Relaxed structures from a DFT study of Re on Au's site at the 1/2⟨110⟩ 60° dislocation in Au (Fm-3m)

They can include metastable forms and reference structures, such as a clean host or a free molecule. Learned potentials proposed many of the starting structures, and made any amorphous part.

The defect in the dipole's cell (Au629Re), relaxed in PBEsol with the first 426 atoms held:
630
Lattice="43.9403 0 -0.7218 1.2405 28.2963 0.7132 0 0 8.6613" pbc="T T T"
Au 25.762 1.048 -0.359
Au 20.598 1.246 -0.286
Au 27.482 3.318 -0.309
Au 32.586 3.256 -0.284
Au 22.343 3.484 -0.265
Au 37.706 3.279 -0.156
Au 29.203 5.614 -0.243
Au 34.266 5.583 -0.192
Au 24.117 5.735 -0.234
Au 30.933 7.942 -0.177
Au 25.957 8.037 -0.189
Au 40.888 8.031 -0.162
Au 39.33 5.637 -0.109
Au 35.922 7.942 -0.146
Au 27.719 10.375 -0.126
Au 42.842 3.41 -0.025
Au 24.541 12.894 -0.036
Au 26.217 15.231 0.034
Au 21.354 15.452 0.074
Au 23.052 17.79 0.144
Au 24.841 20.127 0.2
Au 19.93 20.302 0.224
Au 3.418 10.666 0.269
Au 21.758 22.606 0.272
Au 23.527 24.86 0.304
Au 25.272 27.098 0.326
Au 1.867 8.208 0.388
Au 20.11 27.293 0.397
Au 0.494 5.775 0.713
Au 2.457 1.239 0.805
Au 4.097 3.591 0.917
Au 28.332 0.979 1.065
Au 23.183 1.144 1.118
Au 7.662 1.351 1.085
Au 30.035 3.273 1.136
Au 18.012 1.334 1.193
Au 12.848 1.4 1.218
Au 35.143 3.259 1.212
Au 24.919 3.391 1.15
Au 19.751 3.582 1.217
Au 31.735 5.588 1.218
Au 26.666 5.664 1.198
Au 21.545 5.822 1.233
Au 5.761 5.899 1.224
Au 43.357 8.107 1.224
Au 9.334 3.659 1.262
Au 14.542 3.7 1.284
Au 36.798 5.597 1.295
Au 16.305 5.97 1.303
Au 33.429 7.931 1.283
Au 28.44 7.978 1.257
Au 38.409 7.977 1.301
Au 23.492 8.119 1.263
Au 18.646 8.322 1.307
Au 30.175 10.324 1.317
Au 25.274 10.454 1.323
Au 43.805 1.14 1.448
Au 40.27 3.332 1.357
Au 41.872 5.698 1.374
Au 11.007 5.981 1.366
Au 9.122 8.33 1.445
Au 13.89 8.419 1.369
Au 20.42 10.669 1.357
Au 15.572 10.831 1.417
Au 26.977 12.796 1.392
Au 22.11 13.006 1.426
Au 10.721 10.801 1.496
Au 12.356 13.234 1.533
Au 17.24 13.196 1.471
Au 23.786 15.341 1.499
Au 18.917 15.545 1.533
Au 2.067 27.171 1.468
Au 5.866 10.718 1.619
Au 7.485 13.149 1.627
Au 9.132 15.587 1.625
Au 14.023 15.634 1.564
Au 20.619 17.889 1.6
Au 10.79 18.008 1.618
Au 15.715 18.008 1.606
Au 7.477 20.34 1.625
Au 12.456 20.394 1.639
Au 9.081 22.722 1.625
Au 5.604 24.982 1.56
Au 7.237 27.334 1.633
Au 4.296 8.295 1.67
Au 4.246 15.476 1.737
Au 5.88 17.917 1.686
Au 22.399 20.224 1.661
Au 17.445 20.357 1.665
Au 24.326 22.521 1.693
Au 14.144 22.739 1.703
Au 19.211 22.674 1.725
Au 26.117 24.762 1.71
Au 10.732 25.063 1.705
Au 0.971 10.565 1.813
Au 2.598 13.026 1.765
Au 20.953 24.951 1.775
Au 15.841 25.058 1.786
Au 22.688 27.201 1.808
Au 12.407 27.382 1.825
Au 17.54 27.356 1.858
Au 1.488 3.501 2.22
Au 3.093 5.848 2.314
Au 5.052 1.319 2.366
Au 25.762 1.048 2.528
Au 20.598 1.246 2.601
Au 10.262 1.38 2.627
Au 27.482 3.318 2.578
Au 32.586 3.256 2.603
Au 22.343 3.484 2.622
Au 6.723 3.623 2.591
Au 29.203 5.614 2.644
Au 15.429 1.388 2.66
Au 37.706 3.279 2.731
Au 11.938 3.695 2.737
Au 17.148 3.66 2.698
Au 34.266 5.583 2.695
Au 24.117 5.735 2.653
Au 18.942 5.908 2.709
Au 30.933 7.942 2.711
Au 35.922 7.942 2.741
Au 25.957 8.037 2.698
Au 40.888 8.031 2.725
Au 21.054 8.219 2.725
Au 39.33 5.637 2.779
Au 8.383 5.939 2.796
Au 13.651 5.997 2.784
Au 11.514 8.386 2.846
Au 16.263 8.397 2.781
Au 27.719 10.375 2.761
Au 22.843 10.556 2.78
Au 17.998 10.77 2.828
Au 42.842 3.41 2.863
Au 13.146 10.839 2.897
Au 24.541 12.894 2.851
Au 19.678 13.114 2.891
Au 14.798 13.238 2.943
Au 26.217 15.231 2.922
Au 6.713 8.3 2.967
Au 8.297 10.752 2.992
Au 9.92 13.196 3.019
Au 21.354 15.452 2.961
Au 11.576 15.624 3.033
Au 16.472 15.608 2.99
Au 23.052 17.79 3.031
Au 18.173 17.963 3.049
Au 6.548 22.679 3.028
Au 4.653 27.264 2.984
Au 5.044 13.1 3.134
Au 6.69 15.538 3.118
Au 8.333 17.971 3.086
Au 13.252 18.023 3.052
Au 24.841 20.127 3.087
Au 4.998 20.283 3.091
Au 19.93 20.302 3.111
Au 9.963 20.378 3.069
Au 14.952 20.387 3.098
Au 11.613 22.74 3.112
Au 8.168 25.039 3.072
Au 3.418 10.666 3.156
Au 21.758 22.606 3.159
Au 16.676 22.719 3.165
Au 23.527 24.86 3.191
Au 18.393 25.019 3.232
Au 13.289 25.069 3.204
Au 25.272 27.098 3.213
Au 9.827 27.364 3.191
Au 1.867 8.208 3.275
Au 20.11 27.293 3.284
Au 14.975 27.384 3.3
Au 0.494 5.775 3.6
Au 2.457 1.239 3.692
Au 4.097 3.591 3.804
Au 28.332 0.979 3.952
Au 23.183 1.144 4.005
Au 7.662 1.351 3.972
Au 30.035 3.273 4.023
Au 24.919 3.391 4.037
Au 18.012 1.334 4.08
Au 12.848 1.4 4.105
Au 35.143 3.259 4.099
Au 19.751 3.582 4.104
Au 9.334 3.659 4.149
Au 31.735 5.588 4.105
Au 26.666 5.664 4.085
Au 21.545 5.822 4.12
Au 5.761 5.899 4.111
Au 28.44 7.978 4.144
Au 43.357 8.107 4.111
Au 40.27 3.332 4.244
Au 14.542 3.7 4.171
Au 36.798 5.597 4.182
Au 16.305 5.97 4.191
Au 33.429 7.931 4.17
Au 38.409 7.977 4.188
Au 23.492 8.119 4.15
Au 18.646 8.322 4.194
Au 30.175 10.324 4.204
Au 25.274 10.454 4.21
Au 20.42 10.669 4.245
Au 43.805 1.14 4.335
Au 41.872 5.698 4.261
Au 11.007 5.981 4.253
Au 9.122 8.33 4.332
Au 13.89 8.419 4.257
Au 15.572 10.831 4.304
Au 26.977 12.796 4.279
Au 22.11 13.006 4.313
Au 10.721 10.801 4.383
Au 12.356 13.234 4.42
Au 17.24 13.196 4.358
Au 23.786 15.341 4.386
Au 18.917 15.545 4.42
Au 5.604 24.982 4.447
Au 2.067 27.171 4.355
Au 5.866 10.718 4.506
Au 7.485 13.149 4.514
Au 9.132 15.587 4.512
Au 14.023 15.634 4.451
Au 20.619 17.889 4.487
Au 10.79 18.008 4.505
Au 15.715 18.008 4.493
Au 22.399 20.224 4.548
Au 7.477 20.34 4.512
Au 12.456 20.394 4.526
Au 9.081 22.722 4.512
Au 7.237 27.334 4.52
Au 4.296 8.295 4.557
Au 4.246 15.476 4.624
Au 5.88 17.917 4.573
Au 17.445 20.357 4.552
Au 24.326 22.521 4.58
Au 14.144 22.739 4.59
Au 19.211 22.674 4.612
Au 26.117 24.762 4.597
Au 10.732 25.063 4.592
Au 0.971 10.565 4.7
Au 2.598 13.026 4.652
Au 20.953 24.951 4.662
Au 15.841 25.058 4.673
Au 22.688 27.201 4.695
Au 12.407 27.382 4.712
Au 17.54 27.356 4.746
Au 1.488 3.501 5.107
Au 3.093 5.848 5.201
Au 5.052 1.319 5.253
Au 25.762 1.048 5.415
Au 20.598 1.246 5.488
Au 10.262 1.38 5.514
Au 15.429 1.388 5.547
Au 27.482 3.318 5.465
Au 32.586 3.256 5.49
Au 22.343 3.484 5.51
Au 6.723 3.623 5.478
Au 29.203 5.614 5.531
Au 24.117 5.735 5.54
Au 37.706 3.279 5.618
Au 11.938 3.695 5.624
Au 17.148 3.66 5.586
Au 34.266 5.583 5.582
Au 18.942 5.908 5.596
Au 30.933 7.942 5.598
Au 35.922 7.942 5.628
Au 25.957 8.037 5.586
Au 40.888 8.031 5.612
Au 21.054 8.219 5.612
Au 27.719 10.375 5.648
Au 39.33 5.637 5.666
Au 8.383 5.94 5.683
Au 13.651 5.997 5.671
Au 11.514 8.386 5.733
Au 16.263 8.397 5.668
Au 22.843 10.556 5.667
Au 17.998 10.77 5.715
Au 24.541 12.894 5.738
Au 42.842 3.41 5.75
Au 13.145 10.839 5.784
Au 19.678 13.114 5.778
Au 14.798 13.238 5.83
Au 26.217 15.231 5.809
Au 21.354 15.452 5.848
Au 6.713 8.3 5.855
Au 8.297 10.752 5.879
Au 9.92 13.196 5.906
Au 11.576 15.624 5.92
Au 16.472 15.608 5.877
Au 23.052 17.79 5.918
Au 13.252 18.023 5.939
Au 18.173 17.963 5.936
Au 6.548 22.679 5.916
Au 4.653 27.264 5.871
Au 3.418 10.666 6.043
Au 5.044 13.1 6.021
Au 6.69 15.538 6.005
Au 8.333 17.971 5.973
Au 24.841 20.127 5.974
Au 4.998 20.283 5.978
Au 19.93 20.302 5.998
Au 9.963 20.378 5.956
Au 14.952 20.387 5.985
Au 21.758 22.606 6.046
Au 11.613 22.74 5.999
Au 8.168 25.039 5.959
Au 16.676 22.719 6.052
Au 23.527 24.86 6.078
Au 18.393 25.019 6.119
Au 13.289 25.069 6.091
Au 25.272 27.098 6.1
Au 9.827 27.364 6.078
Au 1.867 8.208 6.162
Au 20.11 27.293 6.171
Au 14.975 27.384 6.187
Au 0.494 5.775 6.487
Au 2.457 1.239 6.579
Au 4.097 3.591 6.692
Au 28.332 0.979 6.839
Au 23.183 1.144 6.893
Au 7.662 1.351 6.859
Au 30.035 3.273 6.91
Au 24.919 3.391 6.925
Au 18.012 1.334 6.968
Au 12.848 1.4 6.992
Au 35.143 3.259 6.987
Au 19.751 3.582 6.991
Au 9.334 3.659 7.037
Au 31.735 5.588 6.992
Au 26.666 5.664 6.973
Au 21.545 5.822 7.007
Au 5.761 5.899 6.998
Au 28.44 7.978 7.031
Au 23.492 8.119 7.038
Au 43.357 8.107 6.999
Au 40.27 3.332 7.131
Au 14.542 3.7 7.058
Au 36.798 5.597 7.069
Au 41.872 5.698 7.149
Au 11.007 5.981 7.14
Au 16.305 5.97 7.078
Au 33.429 7.931 7.057
Au 38.409 7.977 7.075
Au 18.646 8.322 7.081
Au 13.89 8.419 7.144
Au 30.175 10.324 7.091
Au 25.274 10.454 7.098
Au 20.42 10.669 7.131
Au 43.805 1.14 7.223
Au 9.122 8.33 7.219
Au 15.572 10.831 7.191
Au 26.977 12.796 7.167
Au 22.11 13.006 7.2
Au 17.24 13.196 7.245
Au 2.067 27.171 7.242
Au 10.721 10.801 7.27
Au 12.356 13.234 7.307
Au 23.786 15.341 7.274
Au 18.917 15.545 7.307
Au 14.023 15.634 7.338
Au 5.604 24.982 7.334
Au 4.296 8.295 7.444
Au 5.866 10.718 7.393
Au 7.485 13.149 7.402
Au 9.132 15.587 7.399
Au 20.619 17.889 7.374
Au 10.79 18.008 7.392
Au 15.715 18.008 7.38
Au 22.399 20.224 7.435
Au 7.477 20.34 7.399
Au 12.456 20.394 7.413
Au 17.445 20.357 7.439
Au 9.081 22.722 7.399
Au 7.237 27.334 7.407
Au 2.598 13.026 7.539
Au 4.246 15.476 7.511
Au 5.88 17.917 7.461
Au 24.326 22.521 7.468
Au 14.144 22.739 7.477
Au 19.211 22.674 7.499
Au 26.117 24.762 7.485
Au 20.953 24.951 7.549
Au 10.732 25.063 7.479
Au 0.971 10.565 7.586
Au 15.841 25.058 7.56
Au 22.688 27.201 7.582
Au 12.407 27.382 7.599
Au 17.54 27.356 7.633
Au 1.488 3.502 7.994
Au 5.052 1.319 8.14
Au 3.093 5.848 8.088
Au 10.262 1.38 8.401
Au 15.429 1.388 8.434
Au 6.723 3.623 8.365
Au 11.938 3.695 8.511
Au 17.148 3.66 8.472
Au 18.942 5.908 8.483
Au 21.054 8.219 8.499
Au 8.383 5.939 8.569
Au 13.651 5.997 8.558
Au 11.514 8.386 8.62
Au 16.263 8.397 8.555
Au 22.843 10.556 8.554
Au 17.998 10.77 8.602
Au 6.713 8.3 8.741
Au 13.146 10.839 8.671
Au 19.678 13.114 8.665
Au 14.798 13.238 8.717
Au 8.297 10.752 8.766
Au 9.92 13.196 8.793
Au 11.576 15.624 8.807
Au 16.472 15.608 8.764
Au 13.252 18.023 8.826
Au 18.173 17.963 8.823
Au 9.963 20.378 8.843
Au 6.548 22.679 8.802
Au 8.168 25.039 8.846
Au 4.653 27.264 8.757
Au 5.044 13.1 8.908
Au 6.69 15.538 8.892
Au 8.333 17.971 8.86
Au 4.998 20.283 8.865
Au 14.952 20.387 8.872
Au 11.613 22.74 8.886
Au 16.676 22.719 8.939
Au 18.393 25.019 9.006
Au 13.289 25.069 8.977
Au 9.827 27.364 8.965
Au 14.975 27.384 9.074
Au 30.9 0.943 -0.38
Au 36.047 0.952 -0.268
Au 42.463 10.466 -0.263
Au 44.092 12.924 -0.321
Au 37.558 10.351 -0.156
Au 39.2 12.785 -0.183
Au 40.848 15.211 -0.197
Au 42.479 17.647 -0.218
Au 41.217 1.049 -0.062
Au 32.638 10.305 -0.128
Au 29.422 12.728 -0.066
Au 34.319 12.702 -0.107
Au 35.975 15.138 -0.091
Au 37.589 17.613 -0.077
Au 39.156 20.023 -0.066
Au 31.097 15.096 -0.018
Au 32.749 17.487 0.027
Au 34.419 19.929 0.042
Au 27.896 17.574 0.096
Au 29.652 19.941 0.142
Au 32.21 22.331 0.126
Au 37.474 22.327 0.064
Au 26.923 22.433 0.215
Au 33.935 24.615 0.16
Au 28.718 24.68 0.223
Au 39.134 24.673 0.349
Au 30.445 26.946 0.257
Au 35.612 26.93 0.295
Au 42.786 22.465 0.636
Au 40.812 26.993 0.566
Au 44.385 24.813 0.71
Au 33.469 0.939 1.095
Au 40.01 10.401 1.246
Au 41.645 12.838 1.198
Au 43.294 15.285 1.17
Au 38.633 0.979 1.289
Au 35.101 10.314 1.308
Au 36.761 12.739 1.304
Au 38.402 15.195 1.301
Au 40.019 17.607 1.31
Au 41.574 20.022 1.263
Au 31.87 12.694 1.36
Au 33.536 15.085 1.393
Au 35.162 17.499 1.444
Au 36.779 19.978 1.435
Au 28.653 15.143 1.454
Au 30.32 17.504 1.506
Au 32.037 19.907 1.542
Au 25.477 17.679 1.569
Au 27.255 20.022 1.613
Au 34.816 22.338 1.555
Au 29.54 22.366 1.619
Au 4.004 22.615 1.551
Au 31.322 24.631 1.628
Au 36.533 24.636 1.648
Au 2.526 20.207 1.706
Au 40.115 22.414 1.734
Au 33.025 26.924 1.695
Au 27.859 27.006 1.73
Au 0.981 17.749 1.845
Au 38.205 26.956 1.844
Au 41.772 24.723 2.023
Au 43.411 27.074 2.121
Au 30.9 0.944 2.508
Au 44.016 20.105 2.546
Au 36.045 0.949 2.62
Au 42.461 10.469 2.624
Au 44.093 12.922 2.566
Au 37.558 10.35 2.73
Au 39.199 12.79 2.704
Au 40.84 15.221 2.686
Au 42.466 17.651 2.663
Au 41.214 1.047 2.824
Au 32.638 10.304 2.759
Au 29.421 12.727 2.821
Au 34.318 12.697 2.782
Au 35.978 15.117 2.799
Au 37.588 17.58 2.831
Au 31.094 15.091 2.87
Au 32.738 17.482 2.916
Au 34.412 19.914 2.949
Au 39.155 20.019 2.856
Au 1.437 22.537 2.941
Au 3.03 24.901 2.945
Au 27.9 17.575 2.984
Au 29.645 19.941 3.023
Au 32.173 22.33 3.016
Au 37.469 22.363 2.987
Au 26.914 22.432 3.104
Au 33.926 24.633 3.057
Au 28.717 24.68 3.111
Au 30.445 26.946 3.146
Au 3.429 17.846 3.197
Au 39.138 24.677 3.233
Au 35.612 26.933 3.18
Au 1.8 15.389 3.255
Au 42.781 22.462 3.523
Au 40.81 26.989 3.452
Au 44.381 24.811 3.597
Au 33.468 0.938 3.985
Au 40.01 10.399 4.133
Au 41.644 12.841 4.083
Au 43.293 15.286 4.053
Au 38.631 0.978 4.177
Au 35.101 10.313 4.195
Au 31.87 12.694 4.249
Au 36.762 12.734 4.193
Au 38.401 15.195 4.203
Au 40.017 17.602 4.206
Au 41.571 20.019 4.151
Au 28.654 15.143 4.342
Au 33.536 15.086 4.282
Au 35.165 17.499 4.309
Au 30.321 17.506 4.397
Au 32.031 19.907 4.429
Au 36.765 19.992 4.397
Au 34.807 22.344 4.404
Au 4.005 22.615 4.435
Au 25.477 17.679 4.454
Au 27.257 20.023 4.505
Au 29.546 22.366 4.504
Au 31.326 24.63 4.52
Au 36.538 24.633 4.54
Au 2.529 20.205 4.597
Au 40.107 22.411 4.622
Au 33.028 26.918 4.586
Au 27.859 27.006 4.617
Au 0.977 17.749 4.727
Au 38.203 26.952 4.733
Au 41.77 24.718 4.911
Au 43.409 27.073 5.007
Au 30.901 0.942 5.392
Au 44.009 20.105 5.428
Au 36.046 0.95 5.506
Au 42.462 10.469 5.51
Au 44.092 12.925 5.453
Au 42.476 17.646 5.545
Au 32.638 10.304 5.647
Au 37.558 10.349 5.617
Au 39.2 12.785 5.588
Au 40.848 15.212 5.572
Au 41.219 1.05 5.712
Au 29.422 12.728 5.709
Au 34.318 12.7 5.671
Au 35.974 15.13 5.689
Au 37.583 17.611 5.743
Au 31.098 15.096 5.759
Au 32.752 17.492 5.803
Au 39.148 20.019 5.769
Au 1.45 22.538 5.826
Au 3.034 24.902 5.831
Au 27.897 17.574 5.872
Au 29.652 19.942 5.908
Au 34.408 19.945 5.856
Au 32.212 22.331 5.911
Au 37.466 22.325 5.903
Au 26.926 22.434 5.99
Au 33.937 24.608 5.96
Au 28.72 24.679 5.999
Au 30.445 26.945 6.033
Au 1.798 15.39 6.142
Au 3.426 17.846 6.083
Au 39.141 24.672 6.116
Au 35.609 26.929 6.064
Au 40.816 26.994 6.338
Au 42.806 22.469 6.404
Au 44.393 24.816 6.482
Au 33.471 0.937 6.871
Au 43.294 15.286 6.943
Au 40.01 10.401 7.02
Au 41.646 12.836 6.972
Au 41.586 20.017 7.033
Au 38.634 0.98 7.064
Au 35.102 10.314 7.082
Au 31.871 12.699 7.136
Au 36.761 12.736 7.08
Au 38.406 15.181 7.081
Au 40.051 17.58 7.083
Au 28.654 15.143 7.229
Au 33.547 15.109 7.168
Au 35.186 17.562 7.206
Re 36.77 19.96 7.244
Au 30.32 17.504 7.282
Au 25.475 17.68 7.342
Au 32.021 19.907 7.32
Au 34.949 22.305 7.313
Au 4.008 22.614 7.326
Au 27.262 20.023 7.389
Au 29.557 22.364 7.392
Au 31.328 24.629 7.405
Au 36.549 24.658 7.427
Au 2.522 20.206 7.481
Au 40.179 22.434 7.522
Au 33.029 26.924 7.471
Au 27.858 27.006 7.504
Au 0.979 17.75 7.617
Au 38.214 26.959 7.62
Au 41.784 24.736 7.798
Au 43.414 27.076 7.895
Au 44.011 20.107 8.321
Au 1.444 22.539 8.715
Au 3.034 24.902 8.72
Au 1.799 15.39 9.029
Au 3.427 17.847 8.97
